Formula; Symmetry; System; Functional; Result
Hf3Ti4N7; I4mm; -; WC; density of states within about 0.4 eV of the Fermi level 0.395 states/eV per atom
tetragonal TiPbO3; -; P_{Pb} center, 1 out of 8; PBEsol+U; "calculated widest gap near the Fermi level 2.241 eV; calculated gap between filled and empty levels 0.000 eV"
HfCuTlSe3; Cmcm, orthorhombic; neutral V_{Tl} center, simulation box of 36 atoms; r2SCAN; "calculated widest gap near the Fermi level 0.826 eV; calculated gap between filled and empty levels 0.000 eV"
PtBiSb; P213; (001) surface, 13.2 Å film; PBEsol; work function 4.42 eV